Computed values

wurtz-kesterite copper zinc germanium sulfide was studied in r2SCAN, where its density equals 4.40 g/cm³, its energy above competing phases equals -2 meV/atom and its cohesive energy equals 3.67 eV/atom. Experiment gives Cu2ZnGeS4 (orthorhombic, Pmn21) a density of 4.35 g/cm³.

β-arsenic telluride [R-3m] was studied in r2SCAN+rVV10, where its density equals 6.24 g/cm³, its energy above competing phases equals 17 meV/atom and its cohesive energy equals 2.72 eV/atom. In experiments on As2Te3 (C2/m), the cohesive energy is 2.64 eV per atom (heats of formation). In experiments on As2Te3 (monoclinic, C2/m), the density is 6.25 g/cm³.

Within r2SCAN, cubic Sr7Pd24ZrO32 [Im-3] is found to have a density of 7.87 g/cm³, an energy above competing phases of 26 meV/atom, a cohesive energy of 4.58 eV/atom and a states at Fermi level of 0.09 per eV per atom.

orthorhombic BaIn2Te2S2 [Cccm] was studied in r2SCAN+rVV10, where its density equals 4.87 g/cm³, its energy above competing phases equals 47 meV/atom and its cohesive energy equals 3.75 eV/atom.